Simulation summary

formula, space group, method, result
ScZrCu intermetallic, "I4mm, tetragonal", r2SCAN, real part of the relative permittivity at 633 nm -1.0; imaginary part of the relative permittivity at 633 nm 23
Gd3BiO7, Cmcm, r2SCAN, mean atoms-in-molecules (AIM) charge on Gd 2.19 e; mean atoms-in-molecules (AIM) charge on Bi 2.62 e; mean atoms-in-molecules (AIM) charge on O -1.31 e